Calculated properties

- C dangling bond (backed by three Si) with added SH near the interface of SiO2 on the polar faces of 4H-SiC, 0.9 Å into the 4H-SiC from its (0001̄) carbon-face interface with SiO₂ (interface 2): r²SCAN (remark: one site in one model; shallow levels aren't counted; a lower structure may be missing) q(E_F = E_VBM), 4H-SiC 1 e, q at E_F = E_CBM (4H-SiC) 0.00 e